Simulation summary

RPBE//r2SCAN+rVV10 predicts that the etch step (*O)2SiF2 + HCl(g) + NH3(g) → (*O)SiClF2 + *OH + NH3(g) (HCl breaking the Si-O back bond, with NH3 as the proton's relay; once the site has reacted with 1 HF) on single-silanol-terminated (101) surface of α-cristobalite SiO$_2$ with a hydroxyl density of 4.9 nm⁻² (cell area 1.63 nm²) (remark: not checked against measurements; a better way to the gas may need less) has a desorption energy of the gas-phase product of 0.34 eV.